According to PBEsol, Ti<sub>3</sub>TaAl<sub>2</sub>N<sub>2</sub> [P3m1, No. 156] has an electronic density of states near the Fermi level (within about 0.2 eV) of 0.441 states/eV per atom, a Hill-averaged shear modulus G<sub>H</sub> of 122.9 GPa, a Hill-averaged Young's modulus of 300.0 GPa, an elastic modulus C<sub>11</sub> of 330.3 GPa, an elastic modulus C<sub>12</sub> of 104.4 GPa and an elastic modulus C<sub>13</sub> of 104.4 GPa. At the r²SCAN level, PtPdSi<sub>4</sub> [P4/mmm, No. 123] (at 5 GPa) shows an electronic density of states near the Fermi level (within about 0.2 eV) of 0.271 states/eV per atom.